First-principles data

formula & symmetry & case & theory & remark & result & lab value \\
\hline
Sc$_2$Pd$_3$Al(10$\bar{1}$0) slab & P$\bar{3}$m1 & 3.9 Å film & HSEsol & - & density of states N(E) averaged over approximately E$_F$ ± 0.2 eV 0.541 states/eV per atom & - \\
Pd5Sn & Cmmm & (010) surface, 11.4 Å film & r²SCAN+SOC & doubtful: it includes the strain energy of another functional's geometry & specific surface energy 1.7 J m⁻² & - \\
Hf$_5$Ru$_6$Sn & Immm & - & PET-OMAD-S (machine-learned potential) & - & bulk modulus B$_0$ 198 GPa & - \\
Pt$_2$Cu$_{13}$(100) slab & P$\bar{1}$ & 10.6 Å film & EAM (force field) & - & specific surface energy 1.9 J m⁻² & - \\
BaMgCu$_2$(11$\bar{2}$0) slab & P6$_3$/mmc & 9.0 Å film & PBEsol & - & specific surface energy 0.7 J m⁻² & - \\
Mg$_5$Rh$_4$Ga$_2$ & P$\bar{1}$ & - & LDA & doubtful: it includes the strain energy of another functional's geometry & E$_{form}$ -0.5 eV/atom & - \\
Mg$_2$Sc$_2$Pd$_5$Pt$_7$ & I$\bar{4}$2m & - & PBEsol & - & density of states N(E) averaged over approximately E$_F$ ± 0.4 eV 0.783 states/eV per atom; energy of mixing ΔE$_{mix}$ (reference states: MgScPd$_6$ and MgScPt$_6$, both in space group P4/mmm) -4.457 meV/atom & - \\
PtAu$_3$(11$\bar{2}$0) slab & R$\bar{3}$m & 7.1 Å film & HSE06 & - & work function 5.0 eV & - \\
Sr2ScBiO6 & R-3 & (11-20) surface, 5.8 Å film & r2SCAN & - & calculated lowest direct band-gap energy E$_{dir}$ 1.873 eV & - \\
Y$_4$Rh$_2$Au(10$\bar{1}$1) slab & R$\bar{3}$m & 4.1 Å film & optB88-vdW & - & work function 1.7 eV & - \\
ScAsTe & P4/nmm & - & PBEsol & - & E$_{form}$ -1.0 eV/atom & - \\
VMo$_2$(010) slab & Cmcm & 19.5 Å film & PET-OMAD-S (machine-learned potential) & - & specific surface energy 3.0 J m⁻² & - \\
MoNiCu$_2$(110) slab & P4mm & 3.7 Å film & HSE06 & doubtful: it includes the strain energy of another functional's geometry & specific surface energy 2.0 J m⁻² & - \\
HfNbMn$_2$ & P4/mmm & - & MACE-MPA-0 (machine-learned potential) & - & polycrystalline shear modulus in the Voigt-Reuss-Hill approximation 82.85 GPa; Young's modulus E in the Hill approximation 217.4 GPa; elastic constant C$_{11}$ 352.3 GPa; elastic constant C$_{12}$ 108.3 GPa; elastic constant C$_{13}$ 115.9 GPa; elastic constant C$_{33}$ 347.6 GPa & - \\
La$_5$Ga$_2$(110) slab & Ibam & 14.0 Å film & HSE12s & doubtful: it includes the strain energy of another functional's geometry & specific surface energy 0.8 J m⁻² & - \\
NiTeO$_2$ & P1 & - & r2SCAN & - & highest spin magnetic moment among all atomic sites 1.400 Bohr magnetons & - \\
ordered In$_{0.4}$Al$_{0.2}$Ga$_{0.4}$As$_{0.8}$Sb$_{0.2}$ & Cm & - & WC & doubtful: it includes the strain energy of another functional's geometry & E$_{form}$ -0.2 eV/atom & - \\
Mg$_2$HgSe$_2$Te & Cmc2$_1$ & - & HSE06 & - & m$_h$* (harmonic average over directions) 0.431 m0 & - \\
ordered Cd$_{0.75}$Hg$_{0.25}$Se$_{0.5}$Te$_{0.5}$ & Cmm2 & P$_{\mathrm{Se}}$, 1 in 8 & LDA & - & calculated HOMO-LUMO gap 0.000 eV & - \\
ZrTiSn & I4/mmm & - & GAM & doubtful & magnetic moment per atom 0.0 μB per atom & - \\
Ba$_4$MgAg$_2$ & P6$_3$/mmc & V$_{\mathrm{Ba}}^{0}$ (6-fold site), 42-atom cell & HSE06 & - & density of states N(E) averaged over approximately E$_F$ ± 0.4 eV 0.861 states/eV per atom & - \\
niobium (Nb) & Cccm & (001) slab, 7.2 Å film & HSE12s+SOC & - & work function 4.8 eV & Nb (bcc, Im-3m): work function 4.02 eV (single crystal, (001) face) \\
HfS3 & P21/m & Ru substituting for S (site 2 of 3), 16.7% Ru & HSE06 & doubtful: the moment doesn't fit the electron count, so bands are partly filled on this k-mesh & calculated HOMO-LUMO gap 0.000 eV; net spin magnetisation per cell 0.833 Bohr magnetons; highest spin magnetic moment among all atomic sites 0.620 Bohr magnetons & - \\
LaAu$_2$Ge$_2$ & I4/mmm & Cu$_{\mathrm{Au}}$, 1 in 10 & HSE06 & - & density of states N(E) averaged over approximately E$_F$ ± 0.4 eV 0.222 states/eV per atom & - \\